compound  space group  method  remark  result
In₂TeS₄  I4/m, no. 87  r2SCAN+rVV10  -  lattice thermal conductivity along a at 300 K by the Boltzmann equation in r2SCAN 3.97 W/(m K); lattice thermal conductivity along b at 300 K by the Boltzmann equation in r2SCAN 3.97 W/(m K); lattice thermal conductivity along c at 300 K by the Boltzmann equation in r2SCAN 4.54 W/(m K); free path beyond which half of the heat is carried at 300 K by the Boltzmann equation in r2SCAN 49.6 nm; mean lattice thermal conductivity with one isotope of each element at 300 K by the Boltzmann equation in r2SCAN 4.18 W/(m K); share of the heat-carrying phonons' scattering that is by four-phonon collisions at 300 K by the Boltzmann equation in r2SCAN 10.0 %
wurtzite LaN  P6₃mc, no. 186  r2SCAN+rVV10  -  lattice thermal conductivity along a at 300 K by the Boltzmann equation in r2SCAN 22.86 W/(m K); lattice thermal conductivity along b at 300 K by the Boltzmann equation in r2SCAN 22.86 W/(m K); lattice thermal conductivity along c at 300 K by the Boltzmann equation in r2SCAN 33.23 W/(m K); free path beyond which half of the heat is carried at 300 K by the Boltzmann equation in r2SCAN 59.3 nm; mean lattice thermal conductivity with one isotope of each element at 300 K by the Boltzmann equation in r2SCAN 26.32 W/(m K); share of the heat-carrying phonons' scattering that is by four-phonon collisions at 300 K by the Boltzmann equation in r2SCAN 4.6 %
Ba3Sr4O7  Immm  DFT (r2SCAN)  -  lattice thermal conductivity along a at 300 K by the Boltzmann equation in r2SCAN 2.54 W/(m K); lattice thermal conductivity along b at 300 K by the Boltzmann equation in r2SCAN 2.14 W/(m K); lattice thermal conductivity along c at 300 K by the Boltzmann equation in r2SCAN 1.96 W/(m K); free path beyond which half of the heat is carried at 300 K by the Boltzmann equation in r2SCAN 10.5 nm; mean lattice thermal conductivity with one isotope of each element at 300 K by the Boltzmann equation in r2SCAN 2.22 W/(m K); share of the heat-carrying phonons' scattering that is by four-phonon collisions at 300 K by the Boltzmann equation in r2SCAN 16.3 %
Ge(SeO₄)₂  C2/c, no. 15  r2SCAN+rVV10  -  lattice thermal conductivity along a at 300 K by the Boltzmann equation in r2SCAN 3.37 W/(m K); lattice thermal conductivity along b at 300 K by the Boltzmann equation in r2SCAN 1.32 W/(m K); lattice thermal conductivity along c at 300 K by the Boltzmann equation in r2SCAN 7.01 W/(m K); free path beyond which half of the heat is carried at 300 K by the Boltzmann equation in r2SCAN 17.5 nm; mean lattice thermal conductivity with one isotope of each element at 300 K by the Boltzmann equation in r2SCAN 3.07 W/(m K); share of the heat-carrying phonons' scattering that is by four-phonon collisions at 300 K by the Boltzmann equation in r2SCAN 15.2 %
Bi₂O₂S  Pnnm, no. 58  r2SCAN+rVV10  -  lattice thermal conductivity along a at 300 K by the Boltzmann equation in r2SCAN 2.20 W/(m K); lattice thermal conductivity along b at 300 K by the Boltzmann equation in r2SCAN 1.20 W/(m K); lattice thermal conductivity along c at 300 K by the Boltzmann equation in r2SCAN 2.27 W/(m K); free path beyond which half of the heat is carried at 300 K by the Boltzmann equation in r2SCAN 2.2 nm; mean lattice thermal conductivity with one isotope of each element at 300 K by the Boltzmann equation in r2SCAN 1.89 W/(m K); share of the heat-carrying phonons' scattering that is by four-phonon collisions at 300 K by the Boltzmann equation in r2SCAN 21.0 %
Cr₂SiO₄  Fddd, no. 70  r2SCAN+rVV10  without scattering by spins  lattice thermal conductivity along a at 300 K by the Boltzmann equation in r2SCAN 18.45 W/(m K); lattice thermal conductivity along b at 300 K by the Boltzmann equation in r2SCAN 7.86 W/(m K); lattice thermal conductivity along c at 300 K by the Boltzmann equation in r2SCAN 23.75 W/(m K); mean lattice thermal conductivity with one isotope of each element at 300 K by the Boltzmann equation in r2SCAN 16.80 W/(m K); lattice thermal conductivity in its best direction at 300 K by the Boltzmann equation in r2SCAN 23.75 W/(m K)
Zn₅Se₄S  R3m, no. 160  DFT (r2SCAN)  -  lattice thermal conductivity along a at 300 K by the Boltzmann equation in r2SCAN 15.65 W/(m K); lattice thermal conductivity along b at 300 K by the Boltzmann equation in r2SCAN 15.65 W/(m K); lattice thermal conductivity along c at 300 K by the Boltzmann equation in r2SCAN 13.37 W/(m K); free path beyond which half of the heat is carried at 300 K by the Boltzmann equation in r2SCAN 216.9 nm; mean lattice thermal conductivity with one isotope of each element at 300 K by the Boltzmann equation in r2SCAN 15.51 W/(m K); share of the heat-carrying phonons' scattering that is by four-phonon collisions at 300 K by the Boltzmann equation in r2SCAN 14.0 %
Hg2BeTe3  Cmc21  DFT (r2SCAN)  -  lattice thermal conductivity along a at 300 K by the Boltzmann equation in r2SCAN 0.64 W/(m K); lattice thermal conductivity along b at 300 K by the Boltzmann equation in r2SCAN 0.73 W/(m K); lattice thermal conductivity along c at 300 K by the Boltzmann equation in r2SCAN 0.83 W/(m K); free path beyond which half of the heat is carried at 300 K by the Boltzmann equation in r2SCAN 67.3 nm; mean lattice thermal conductivity with one isotope of each element at 300 K by the Boltzmann equation in r2SCAN 0.73 W/(m K); share of the heat-carrying phonons' scattering that is by four-phonon collisions at 300 K by the Boltzmann equation in r2SCAN 28.3 %
YV₃O₉  P2₁/m, no. 11  DFT (r2SCAN)  -  lattice thermal conductivity along a at 300 K by the Boltzmann equation in r2SCAN 1.75 W/(m K); lattice thermal conductivity along b at 300 K by the Boltzmann equation in r2SCAN 2.62 W/(m K); lattice thermal conductivity along c at 300 K by the Boltzmann equation in r2SCAN 2.44 W/(m K); free path beyond which half of the heat is carried at 300 K by the Boltzmann equation in r2SCAN 5.6 nm; mean lattice thermal conductivity with one isotope of each element at 300 K by the Boltzmann equation in r2SCAN 2.20 W/(m K); share of the heat-carrying phonons' scattering that is by four-phonon collisions at 300 K by the Boltzmann equation in r2SCAN 11.9 %
Ba₄ZrO₆  R3̄c, no. 167  DFT (r2SCAN)  -  lattice thermal conductivity along a at 300 K by the Boltzmann equation in r2SCAN 1.76 W/(m K); lattice thermal conductivity along b at 300 K by the Boltzmann equation in r2SCAN 1.76 W/(m K); lattice thermal conductivity along c at 300 K by the Boltzmann equation in r2SCAN 2.69 W/(m K); free path beyond which half of the heat is carried at 300 K by the Boltzmann equation in r2SCAN 12.2 nm; mean lattice thermal conductivity with one isotope of each element at 300 K by the Boltzmann equation in r2SCAN 2.07 W/(m K); share of the heat-carrying phonons' scattering that is by four-phonon collisions at 300 K by the Boltzmann equation in r2SCAN 10.0 %
MoO(PO4)  P4/n  r2SCAN+rVV10  without scattering by spins  lattice thermal conductivity along a at 300 K by the Boltzmann equation in r2SCAN 13.06 W/(m K); lattice thermal conductivity along b at 300 K by the Boltzmann equation in r2SCAN 13.06 W/(m K); lattice thermal conductivity along c at 300 K by the Boltzmann equation in r2SCAN 5.64 W/(m K); mean lattice thermal conductivity with one isotope of each element at 300 K by the Boltzmann equation in r2SCAN 10.76 W/(m K); lattice thermal conductivity in r2SCAN with dispersion forces at 300 K in the best direction 13.1 W/(m K)
CuGaSnS₄  I4̄, no. 82  DFT (r2SCAN)  -  lattice thermal conductivity along a at 300 K by the Boltzmann equation in r2SCAN 9.02 W/(m K); lattice thermal conductivity along b at 300 K by the Boltzmann equation in r2SCAN 9.02 W/(m K); lattice thermal conductivity along c at 300 K by the Boltzmann equation in r2SCAN 12.05 W/(m K); free path beyond which half of the heat is carried at 300 K by the Boltzmann equation in r2SCAN 145.8 nm; mean lattice thermal conductivity with one isotope of each element at 300 K by the Boltzmann equation in r2SCAN 10.27 W/(m K); share of the heat-carrying phonons' scattering that is by four-phonon collisions at 300 K by the Boltzmann equation in r2SCAN 16.6 %
MgHg₂CdTe₄  I4̄2m, no. 121  DFT (r2SCAN)  -  lattice thermal conductivity along a at 300 K by the Boltzmann equation in r2SCAN 0.90 W/(m K); lattice thermal conductivity along b at 300 K by the Boltzmann equation in r2SCAN 0.90 W/(m K); lattice thermal conductivity along c at 300 K by the Boltzmann equation in r2SCAN 0.63 W/(m K); free path beyond which half of the heat is carried at 300 K by the Boltzmann equation in r2SCAN 24.5 nm; mean lattice thermal conductivity with one isotope of each element at 300 K by the Boltzmann equation in r2SCAN 0.81 W/(m K); share of the heat-carrying phonons' scattering that is by four-phonon collisions at 300 K by the Boltzmann equation in r2SCAN 32.6 %
BiInS₄  P2/m, no. 10  r2SCAN+rVV10  without scattering by electrons  lattice thermal conductivity along a at 300 K by the Boltzmann equation in r2SCAN 4.51 W/(m K); lattice thermal conductivity along b at 300 K by the Boltzmann equation in r2SCAN 5.38 W/(m K); lattice thermal conductivity along c at 300 K by the Boltzmann equation in r2SCAN 0.94 W/(m K); mean lattice thermal conductivity with one isotope of each element at 300 K by the Boltzmann equation in r2SCAN 3.61 W/(m K); lattice thermal conductivity in its best direction at 300 K by the Boltzmann equation in r2SCAN 5.38 W/(m K)
ThTi2O6  C2/m  DFT (r2SCAN)  -  lattice thermal conductivity along a at 300 K by the Boltzmann equation in r2SCAN 2.91 W/(m K); lattice thermal conductivity along b at 300 K by the Boltzmann equation in r2SCAN 4.80 W/(m K); lattice thermal conductivity along c at 300 K by the Boltzmann equation in r2SCAN 2.63 W/(m K); free path beyond which half of the heat is carried at 300 K by the Boltzmann equation in r2SCAN 14.2 nm; mean lattice thermal conductivity with one isotope of each element at 300 K by the Boltzmann equation in r2SCAN 3.64 W/(m K); share of the heat-carrying phonons' scattering that is by four-phonon collisions at 300 K by the Boltzmann equation in r2SCAN 14.9 %
CdSnO₃  Pnma, no. 62  DFT (r2SCAN)  -  lattice thermal conductivity along a at 300 K by the Boltzmann equation in r2SCAN 3.95 W/(m K); lattice thermal conductivity along b at 300 K by the Boltzmann equation in r2SCAN 4.40 W/(m K); lattice thermal conductivity along c at 300 K by the Boltzmann equation in r2SCAN 3.83 W/(m K); free path beyond which half of the heat is carried at 300 K by the Boltzmann equation in r2SCAN 32.4 nm; mean lattice thermal conductivity with one isotope of each element at 300 K by the Boltzmann equation in r2SCAN 4.10 W/(m K); share of the heat-carrying phonons' scattering that is by four-phonon collisions at 300 K by the Boltzmann equation in r2SCAN 24.7 %